The ligand transfer O* + CH3COCl → O-CO(CH3)* + Cl*, which hands Cl to a top Mo atom (originally bonded to 6 O) on bare (010) surface of α-MoO3 (1.29 nm² cell) was studied in r²SCAN+rVV10 (remark: the slab may be too thin), where its qTS(Mo) of the reacting atom (Bader) equals 2.77 e, its qTS(O) of the reacting atom (Bader) equals -0.81 e, its qTS(C) of the reacting atom (Bader) equals 1.32 e and its qTS(Cl) of the reacting atom (Bader) equals -0.48 e.